Computed values

## tetragonal TlAlPo2 in I4/mcm, tetragonal
HSE12 results
calculated energy band gap: 0.56 eV